Calculated properties

When Cs2FCl (P4/mbm) is calculated with SevenNet-0 (machine-learned potential) (remark: without LO-TO splitting), the ω_max(Γ) is 199 cm⁻¹.